1. free-standing (101) slab of tetragonal (P42/nmc) HfO2 with 5 cation layers, hkl in the 3.6 × 3.6 × 5.2 Å cell setting, 1 NH3/45 Å² adsorbed on each face: PBEsol on r²SCAN+rVV10 geometries (remark: not checked against measurements; the bare film is only metastable; it may have no barrier to the lower form; only metastable) E_ads per NH3 on the clean slab (negative if exothermic) -1.340 eV
2. free-standing (001) slab of tetragonal (P42/nmc) Hf0.5Zr0.5O2 with 6 cation layers, indexed using lattice parameters 3.6, 3.6 and 5.2 Å, Hf planes alternating with Zr planes, 1 additional peroxidic O per 26 Å² on each of the two surfaces: PBEsol on r²SCAN+rVV10 geometries (remark: not checked against measurements; the bare film is only metastable; it may have no barrier to the lower form; only metastable) oxygen adsorption energy E_ads per adatom in the peroxo configuration, with respect to the clean film and O2 (exothermic if negative) -0.097 eV